Calculated properties

At the r²SCAN level, CrRu3(11-20) surface [P-6m2, no. 187] (5.3 Å film) shows a work function of 4.49 eV. According to r²SCAN, Pt5Pd(110) surface [P4/mmm, no. 123] (7.8 Å film) has a work function of 5.54 eV. At the r2SCAN+SOC level, V2W5(001) surface [C2/m, no. 12] (13.7 Å film) shows a work function of 3.96 eV. At the r²SCAN level, MgZn2-type CaCd2(10-10) surface (5.1 Å film) shows a work function of 3.04 eV. At the r2SCAN+rVV10 level, a nanosheet of NiCuS4 [C2/c, no. 15] (1 layer) shows a work function of 5.13 eV. According to BEEF-vdW, the (100) surface of In5Al [Cmmm] (10.1 Å film) has a work function of 3.95 eV. According to PBEsol, Ag2Al(100) surface [C2/m, no. 12] (9.9 Å film) has a work function of 4.42 eV. According to r²SCAN, a slab cut parallel to the (101) plane of Nb2Pt (about 12 Å thick, with Ta for the outermost Nb) has a work function of 4.52 eV. At the PBEsol level, CaYCu2Ga4(110) surface [Amm2, no. 38] (8.9 Å film) shows a work function of 3.41 eV. At the SOGGA level, the (001) surface of La2SnO [P4/nmm] (9.2 Å film) shows a work function of 3.20 eV. According to PBEsol, LaPtPdGa2(100) surface [P4/nmm, no. 129] (8.6 Å film) has a work function of 3.98 eV. According to r²SCAN, Pt4AgZn5(101) surface [P4/mmm, no. 123] (8.4 Å film) has a work function of 4.43 eV.